Calculated properties

Within DFT (PBE), the neutral hydrogen interstitial (Hᵢ) in HfZr₃O₈ (#121) (24-site supercell) is found to have a largest host-atom relaxation distance of 0.505 Å.
A neutral Ta interstitial in Ta2O5 (Cm) (42-atom cell) was studied in DFT (r2SCAN), where its largest host-atom relaxation distance equals 1.052 Å.
A neutral native carbon interstitial (Cᵢ) in SnSi₅C₆ (#156) (48-site supercell) was studied in DFT (PBEsol), where its largest host-atom relaxation distance equals 0.518 Å.
Within DFT-LDA, a neutral native oxygen interstitial (Oᵢ) in TiVO₄ (#65) (24-site supercell) is found to have a largest host-atom relaxation distance of 0.434 Å.
A neutral native indium interstitial (Inᵢ) in GaIn₃N₄ (#215) (32-site supercell) was studied in DFT (PBE), where its largest host-atom relaxation distance equals 2.194 Å.
Within DFT (PBEsol), a neutral native oxygen interstitial (Oᵢ) in α-cristobalite SiO₂ (24-site supercell) is found to have a largest host-atom relaxation distance of 0.853 Å.
A neutral In interstitial in Cu2InGaTe4 (I-4) (32-atom cell) was studied in DFT (r2SCAN), where its largest host-atom relaxation distance equals 2.231 Å.
A neutral native sulfur interstitial (Sᵢ) in 1T-PtSSe (27-site supercell) was studied in PBE+D3(BJ), where its largest host-atom relaxation distance equals 1.645 Å.
Within DFT (PBEsol), a neutral O interstitial in CsBC7 (Amm2) (36-atom cell) is found to have a largest host-atom relaxation distance of 0.231 Å.
The neutral hydrogen interstitial (Hᵢ) in MoSTe (#8) (27-site supercell) was studied in rVV10, where its largest host-atom relaxation distance equals 0.058 Å.
A neutral H interstitial in LiF (I4/mmm) (under +0.5% of biaxial strain in the (001) plane, 32-atom cell) was studied in DFT (PBE), where its largest host-atom relaxation distance equals 0.185 Å.
The neutral hydrogen interstitial (Hᵢ) in MgHfTa₂O₈ (#3) (24-site supercell) was studied in DFT (PBE), where its largest host-atom relaxation distance equals 0.213 Å.
The neutral hydrogen interstitial (Hᵢ) in VTiCN (#160) (28-site supercell) was studied in DFT (PBEsol), where its largest host-atom relaxation distance equals 0.193 Å.
The neutral oxygen interstitial (Oᵢ) in Al₂Pd₃ (#139) (25-site supercell) was studied in DFT (r2SCAN), where its largest host-atom relaxation distance equals 0.238 Å.
Within DFT (PBE), a neutral H interstitial in tetragonal WSi2 (I4/mmm) (27-atom cell) is found to have a largest host-atom relaxation distance of 0.152 Å.
The neutral hydrogen interstitial (Hᵢ) in BaCuB₂O₅ (#5) (27-site supercell) was studied in DFT (PBE), where its largest host-atom relaxation distance equals 0.710 Å.
Within PBE+D3(BJ), a neutral native sulfur interstitial (Sᵢ) in NbWS₂Se₂ (#187) (24-site supercell) (remark: doubtful: the cells may differ in a second way, such as a distortion that only some of them made, so their differences needn't come from the stated change) is found to have a largest host-atom relaxation distance of 1.100 Å.
A neutral native boron interstitial (Bᵢ) in hexagonal NbB₂ (24-site supercell) was studied in DFT (r2SCAN), where its largest host-atom relaxation distance equals 0.719 Å.
A neutral native carbon interstitial (Cᵢ) in Sn₄C₃Ge (#160) (32-site supercell) was studied in DFT (r2SCAN), where its largest host-atom relaxation distance equals 1.795 Å.
Within DFT (PBEsol), the neutral lithium interstitial (Liᵢ) in NaCl-type YAs (32-site supercell) is found to have a largest host-atom relaxation distance of 0.197 Å.
A neutral native mercury interstitial (Hgᵢ) in HgTe (#154) (24-atom supercell at +2.25% (0001) epitaxial strain) was studied in DFT (PBEsol), where its largest host-atom relaxation distance equals 1.504 Å.
Within rev-vdW-DF2, the neutral oxygen interstitial (Oᵢ) in hexagonal MoTe₂ (24-site supercell) is found to have a largest host-atom relaxation distance of 0.092 Å.
A neutral oxygen-site vacancy (V(O)) in spinel Ni₂GeO₄ (28-site supercell) was studied in DFT (PBEsol), where its largest host-atom relaxation distance equals 0.192 Å.
Within PBE+D3(BJ), a neutral Mo interstitial in MoSSe (P3m1) (36-atom cell) is found to have a largest host-atom relaxation distance of 1.504 Å.
Within PBE+D3(BJ), the neutral oxygen interstitial (Oᵢ) in ZrTe₂ (#164) (27-site supercell) is found to have a largest host-atom relaxation distance of 0.798 Å.
A neutral native potassium interstitial (Kᵢ) in K₄Br₃Cl (#229) (32-site supercell) was studied in DFT (PBEsol), where its largest host-atom relaxation distance equals 0.959 Å.
The neutral hydrogen interstitial (Hᵢ) in SnGeO₄ (#113) (24-site supercell) was studied in DFT (PBEsol), where its largest host-atom relaxation distance equals 0.288 Å.
A neutral native barium interstitial (Baᵢ) in Ba₂ZrSnO₆ (#123) (30-site supercell) was studied in DFT (PBE), where its largest host-atom relaxation distance equals 0.782 Å.
Within rev-vdW-DF2, a neutral Te interstitial in TaMoSe2Te2 (P-6m2) (24-atom cell) (remark: doubtful: the result may have an error that comes from the set-up or the analysis) is found to have a largest host-atom relaxation distance of 1.211 Å.
Within PBE+D3(BJ), a neutral native zirconium interstitial (Zrᵢ) in ZrCl₃ (#193) (24-site supercell) is found to have a largest host-atom relaxation distance of 0.345 Å.
A neutral H interstitial in ZrSn3S8 (C2/m) (24-atom cell) was studied in PBE+D3(BJ), where its largest host-atom relaxation distance equals 0.160 Å.
Within DFT (r2SCAN), a neutral tin-site vacancy (V(Sn)) in SnSi₂CGe₂ (#156) (24-site supercell) is found to have a largest host-atom relaxation distance of 0.337 Å.